When B19 VPt is calculated with LDA (remark: without LO-TO splitting), the top zone-centre optical mode is 275 1/cm. We ran r²SCAN on IrRh2 (Immm) and found that its volume is 14 Å³ per atom. When MoPt5 (P2/m) is calculated with r²SCAN, the length of lattice vector a is 3.912 Å, the unit-cell parameter b is 3.959 Å, the unit cell dimension c is 6.228 Å, the theoretical density is 19.43 g/cm^3, the average nearest-neighbor distance is 2.728 Å and the mean interatomic distance between molybdenum and its 12 nearest neighbouring atoms is 2.754 Å. We ran rMGGAC on BaZnH2O2At2 (Cm, No. 8) (remark: doubtful) and found that its direction-averaged hole mass mh (harmonic mean) is 1.180 m_0.